DFT results

lone Cl ad-atom directly on GaAs(110), with no layer in between by r²SCAN+rVV10 → distance to the nearest Ga atom (at its lowest site) 2.20 Å, height above the clean surface's outermost atom (at its lowest site) 1.45 Å, Bader charge (at its lowest site) -0.63 e, magnitude of its Hirshfeld spin moment (at its lowest site) 0.02 μB